[r²SCAN] tetragonal Mg3Lu4Al (P4/mmm, tetragonal), (001) in-plane biaxial strain of +1.2%: ε⊥ (normal to the (001) plane) = -1.353 %